SevenNet-0 (machine-learned potential) predicts that Pb2ZrNbO6 (R3m) has a cell volume per atom of 14.6 Å³ per atom.
r²SCAN+rVV10 predicts that Hf3ZrSe8 (C2/m, monoclinic) (+2% biaxial strain in the (100) plane) (remark: doubtful) has an electron band mass of 0.57 m_0.
MS2 predicts that Ti4CoNi3Si4 (Pm, monoclinic) has a N(E) within ~0.4 eV of E_F of 0.545 states/eV per atom.
rigid-ion Morse (force field) predicts that Si2GeO6 (C222, orthorhombic) (+1% biaxial strain in the (001) plane) has an E_strain of 1.208 meV/atom and a direction-averaged in-plane stress σ_ip (positive for tension) of 1.292 GPa.
GGA-PBE gives TaNbC2 (P-6, hexagonal) (remark: doubtful: it includes the strain energy of another functional's geometry) a heat of formation of -0.16 eV atom⁻¹.
MS2 predicts that TaSi (Fm-3m, cubic) has a N(E) within ~0.2 eV of E_F of 0.562 states/eV per atom and an average Fermi velocity of 6.620 10⁵ m/s.
r²SCAN gives TaNbSi2 (Immm, orthorhombic) a N(E) within ~0.2 eV of E_F of 0.437 states/eV per atom and an average Fermi velocity of 8.034 10⁵ m/s.
GGA-PBE gives Mn2CoNi (P2/m) (remark: not the ground state) an average nearest-neighbor distance at the 14-coordinate Mn site of 2.621 Å.